Compound  Symmetry  System  Theory  Remark  Result
cubic TbRu4Au intermetallic  F-43m  -  DFT-PBEsol  -  magnetic moment 0.81 Bohr magnetons per atom
Y2CBrCl  P1  -  vdW-DF2  doubtful: it includes the strain energy of another functional's geometry  formation enthalpy -1.69 eV atom⁻¹
trigonal Fe6SiC2F6  P-31m  at the lattice parameters of Ti6SiC2F6  DFT-HSE06  -  highest spin moment of any atom 3.381 μ_B
tetragonal Hf5Pt4Au intermetallic  P4/mmm  -  PET-OMat-S (machine-learned potential)  -  single-crystal elastic constant C44 34.48 GPa; Hill-averaged Poisson ratio 0.425
BaSrLa2N2O2  R3m  R3m order with 20% unlike pairs  DFT-HSE06  -  ΔE relative to the R3m ordered structure (40% unlike pairs) 0.782 meV/atom
trigonal TaPbC2 (tantalum lead carbide)  P3m1  -  rev-vdW-DF2  -  cell volume per atom 16.9 Å³/atom
tetragonal SnCl2F  I4/mmm  P = 2 GPa  HSE06+BSE  -  binding energy E_bind of the lowest momentum-direct exciton 0.582 eV; energy of the lowest optically active exciton 2.297 eV
Mg2LaTaO6  R3  -  r²SCAN+rVV10  doubtful: it includes the strain energy of another functional's geometry  formation enthalpy -3.32 eV atom⁻¹
orthorhombic V2O5 (vanadium oxide)  Pbam  -  GLLB-SC  doubtful  reciprocal of the direction-averaged inverse hole effective mass 2.397 m_0
tetragonal Fe6Co2PtNi intermetallic  P4mm  -  EAM (force field)  doubtful: it relaxed to a cell whose proportions differ from the given one's by over 8%  bulk modulus B 186 GPa
tetragonal PdNiAu6 intermetallic  I4/mmm  biaxially strained by -1% in the (001) plane  vdW-DF3-opt1  -  density of states N(E) averaged over approximately E_F ± 0.2 eV 0.506 states/eV per atom
orthorhombic FeCoSi (iron cobalt silicide)  Pnma  biaxially strained by +2.4% in the (010) plane  DFT-r2SCAN  -  magnetic moment 0.95 Bohr magnetons per atom
tetragonal LaAg2Ga2 intermetallic  I4/mmm  at the lattice parameters of LaAg2Si2  LAK  -  density of states N(E) averaged over approximately E_F ± 0.2 eV 0.534 states/eV per atom
cubic YB12 (yttrium boride)  Fm-3m  -  optB86b-vdW  -  density of states N(E) averaged over approximately E_F ± 0.4 eV 0.077 states/eV per atom
trigonal ZrTa2S2Se4  P3m1  -  rev-vdW-DF2  -  optical reflectivity at a wavelength of 589 nm 26.95 %; n(589 nm) 3.077; optical extinction coefficient at a wavelength of 589 nm 0.477; n(193 nm) 1.916; optical extinction coefficient at a wavelength of 193 nm 2.156
rhombohedral Mo2WSi2C5  R3m  -  DFT-PBEsol  -  cell volume per atom 11.6 Å³/atom
D022 Ni3Nb  -  biaxially strained by +0.75% in the (001) plane  vdW-DF-cx  -  density of states N(E) averaged over approximately E_F ± 0.2 eV 0.436 states/eV per atom; Fermi-surface average of v_F 3.920 10⁵ m/s
orthorhombic Ni8Y2SiGe  Immm  biaxially strained by -1% in the (001) plane  PET-MAD-S 1.6 (machine-learned potential)  -  cell volume per atom 13.3 Å³/atom
orthorhombic Ni2AgCu5 intermetallic  Pmm2  uniaxially strained by -3% along [100]  HISS  -  cell volume per atom 12.1 Å³/atom
monoclinic S  P21/c  biaxially strained by +1% in the (010) plane  r²SCAN+D3(BJ)  -  maximum first-shell S–neighbour separation r_max 2.200 Å
tetragonal DyCu2Sn2 intermetallic  I4/mmm  -  BEEF-vdW  -  spin polarisation near the Fermi level -80.18 %; highest spin moment of any atom 4.447 μ_B
TiMoIr2Co4  Cmmm  -  SevenNet-l3i5 (machine-learned potential)  -  wavenumber of the lowest-lying optical phonon at the Brillouin zone centre (negative if imaginary) 21.05 cm⁻¹
tetragonal Ti2MoCo6Al3 intermetallic  P4/mmm  -  MACE-MPA-0 (machine-learned potential)  without LO-TO splitting  highest phonon wavenumber at q = 0 (without LO–TO splitting) 352 cm⁻¹
PbMoF6  P312  +1.5% uniaxial strain along [0001]  DFT-HSE06  -  theoretical E_gap 2.09 eV
RuGaCl6  R-3  -  DFT-PBEsol  -  single-crystal elastic constant C13 32.02 GPa; single-crystal elastic constant C33 91.71 GPa; single-crystal elastic constant C44 36.04 GPa; highest spin moment of any atom 0.617 μ_B; Hill-averaged Poisson ratio 0.227; speed of sound (longitudinal, polycrystalline) 4.524 km/s
orthorhombic Fe2Pd7 intermetallic  Fmmm  ISPIN = 1  DFT-PBEsol  -  lattice constant a 3.737 Å; b lattice parameter 11.42 Å; c-axis lattice parameter 11.49 Å; crystal density 11.60 g/cm3; mean nearest-neighbour distance 2.534 Å
Fe3B  I-42m  +3% biaxial strain in the (001) plane, other dimensions held  HISS  -  theoretical E_gap 0.00 eV
SrNa2S2  P-3m1  -  MS0  -  formation enthalpy -1.67 eV atom⁻¹
orthorhombic Co4PtPdNi2 intermetallic  Cmmm  P = 10 GPa  DFT-PBEsol  -  bulk modulus B 280 GPa
hexagonal Lu  P63/mmc  uniaxial strain ∥ [11-20]: +1.5%, transverse dimensions constant  DFT-PBEsol  without LO-TO splitting  highest phonon wavenumber at q = 0 (without LO–TO splitting) 126 cm⁻¹
trigonal LaMg2Si2 (lanthanum magnesium silicide)  P-3m1  -  SevenNet-0 (machine-learned potential)  -  formation enthalpy -0.33 eV atom⁻¹
monoclinic Ba3SrPd4Te4 (barium strontium palladium telluride)  C2  biaxially strained by +1.5% in the (010) plane  DFT-HSE06  -  theoretical minimum direct energy gap 0.686 eV